{"compound": "CoPtAl₂ intermetallic", "space_group": "Pmc2₁", "system": "fixed CoCuAl₂ cell", "method": "HISS", "total magnetic moment per atom [μ_B/atom]": 0.3}
{"compound": "NiNO₂F₆", "space_group": "Cmmm", "system": "under 1.5 GPa pressure", "method": "optB86b-vdW", "total magnetic moment per atom [μ_B/atom]": 0.1}
{"compound": "D022 VPd₃", "space_group": "I4/mmm", "system": "[100], [001] shear strain component = +1.5%", "method": "PBEsol+SOC", "total magnetic moment per atom [μ_B/atom]": 0.1}
{"compound": "MnInNO", "space_group": "Pmc21", "method": "TASK", "remark": "not the ground state", "total magnetic moment per atom [μ_B/atom]": 1.2}
{"compound": "Cr₆PdPtN₂ (chromium palladium platinum nitride)", "space_group": "Fm3̄m", "system": "[001], [110] shear strain component = +2.25%", "method": "DFT-PBEsol", "remark": "doubtful: two programs disagree under PBEsol", "total magnetic moment per atom [μ_B/atom]": 0.2}
{"compound": "FeIr₂Al₃ intermetallic", "space_group": "P4/mmm", "method": "DFT-PBEsol", "total magnetic moment per atom [μ_B/atom]": 0.0}
{"compound": "Pb2NiF6", "space_group": "P-3", "system": "on the lattice of Sn2NiF6", "method": "DFT-HSE06", "total magnetic moment per atom [μ_B/atom]": 0.2}
{"compound": "Mn₂AlSi (manganese aluminum silicide)", "space_group": "Immm", "method": "DFT-r2SCAN", "total magnetic moment per atom [μ_B/atom]": 1.2}